r2SCAN gives CoPt2 [No. 62] an enthalpy of formation of -0.12 eV atom⁻¹.

r2SCAN+U gives K2ZnCoF6 [No. 225] an enthalpy of formation of -2.77 eV atom⁻¹.

r2SCAN+rVV10 predicts that C8H8O [No. 14] has an enthalpy of formation of -0.14 eV atom⁻¹.

r2SCAN+U predicts that RbAcCoO4 [No. 11] has an enthalpy of formation of -2.10 eV atom⁻¹.

r2SCAN+rVV10 predicts that C6H7CdI2NO [No. 2] has an enthalpy of formation of -0.20 eV atom⁻¹.

r2SCAN gives Ir6Ga3Sn2B2 [P-62m] an enthalpy of formation of -0.42 eV atom⁻¹.

r2SCAN+rVV10 gives C12H11CdN5O6 [No. 2] an enthalpy of formation of -0.16 eV atom⁻¹.

r2SCAN predicts that NaSiBO4 [No. 173] has an enthalpy of formation of -2.72 eV atom⁻¹.

r2SCAN gives Ba2Ca4Rh [No. 139] an enthalpy of formation of -0.10 eV atom⁻¹.

r2SCAN+rVV10 gives SnTaS3 [No. 62] an enthalpy of formation of -0.88 eV atom⁻¹.

r2SCAN+rVV10 predicts that SrCa2InO [P4/mmm] has an enthalpy of formation of -1.55 eV atom⁻¹.

r2SCAN predicts that Sr12Au5In [No. 71] has an enthalpy of formation of -0.53 eV atom⁻¹.

r2SCAN gives MgCo4In [F-43m] an enthalpy of formation of 0.04 eV atom⁻¹.

r2SCAN+rVV10 predicts that NaLa5Se8 [No. 82] has an enthalpy of formation of -2.28 eV atom⁻¹.

r2SCAN predicts that Rb3Bi2PaO9 [P-3m1] has an enthalpy of formation of -1.95 eV atom⁻¹.

r2SCAN predicts that TlBaSrYCu2O7 [No. 6] has an enthalpy of formation of -2.09 eV atom⁻¹.

r2SCAN gives Ca3CrN4 [Pmn21] an enthalpy of formation of -1.07 eV atom⁻¹.

r2SCAN predicts that Na2Yb2B2TeO10 [No. 14] has an enthalpy of formation of -2.51 eV atom⁻¹.

r2SCAN predicts that TlIrTeO6 [No. 74] has an enthalpy of formation of -0.93 eV atom⁻¹.

r2SCAN+U predicts that RbCeScCl6 [No. 15] has an enthalpy of formation of -2.43 eV atom⁻¹.

r2SCAN+rVV10 gives Se2F [P1] an enthalpy of formation of -0.67 eV atom⁻¹.

r2SCAN predicts that Ta2Cu [No. 139] has an enthalpy of formation of 0.07 eV atom⁻¹.

r2SCAN predicts that HfZr2Zn [No. 123] has an enthalpy of formation of -0.14 eV atom⁻¹.

r2SCAN+rVV10 predicts that C14H22CoN4O12 [P-1] has an enthalpy of formation of -0.63 eV atom⁻¹.

r2SCAN+U predicts that Na9Co2O7 [No. 29] has an enthalpy of formation of -1.44 eV atom⁻¹.

r2SCAN predicts that CsIrZnH6 [P312] has an enthalpy of formation of -0.28 eV atom⁻¹.

r2SCAN+rVV10 gives C15H13N5O [No. 2] an enthalpy of formation of 0.18 eV atom⁻¹.

r2SCAN predicts that DyRh3Si2 [P6/mmm] has an enthalpy of formation of -1.09 eV atom⁻¹.

r2SCAN predicts that Pt2AgGe4 [No. 12] has an enthalpy of formation of -0.19 eV atom⁻¹.

r2SCAN+rVV10 predicts that C10H10ClNO3 [No. 2] has an enthalpy of formation of -0.37 eV atom⁻¹.

r2SCAN gives Mn4GaSnC2 [No. 187] an enthalpy of formation of -0.03 eV atom⁻¹.

r2SCAN+U gives CsHg2UI6 [R-3] an enthalpy of formation of -0.85 eV atom⁻¹.